Computed values

crystal & system & method & remark & core-electron binding energy shift ΔCEBE of O 1s from the O mean in the defect-free film [eV] \\
\hline
amorphous In-Ga-Zn oxide (In:Ga:Zn = 4:2:3) & O atom (of a hydroxyl; neighbours Ga at 1.97 Å (which has 4 O), Zn at 1.97 Å (4 O), In at 2.33 Å (6 O); H at 0.977 Å; 0.98 Å from the defect) at interstitial H (charge -1; as a hydroxyl; nearest metals Ga at 2.4 Å, Zn at 2.5 Å, Ga at 2.8 Å, Ga at 2.9 Å and In at 3.0 Å) & r2SCAN ΔSCF & a learned potential made the glass; it may ionize in a larger cell; metals trap two of the electrons, and in HSE06 such forms are almost never as stable as charge +1; includes a lasting rearrangement of the glass; without the cell's charged background, about 0.2 eV higher per unit of positive charge & 1.15 \\